First-principles data

At the DFT-HSE06 level, a near-interface As dangling bond with one As, one Ga and one In neighbour and Se substituted on the As site, for Al<sub>2</sub>O<sub>3</sub> on As-terminated In<sub>0.5</sub>Ga<sub>0.5</sub>As(001) (depth 0.9 Å in the In<sub>0.5</sub>Ga<sub>0.5</sub>As, upper As-terminated (001) face against Al<sub>2</sub>O<sub>3</sub>, interface 1) (remark: one site in one model; includes a wider rearrangement of the stack; this method missed its lab check) shows a Fermi level position above the In<sub>0.5</sub>Ga<sub>0.5</sub>As VBM where the stable charge state changes between 0 and -2 of 0.46 eV.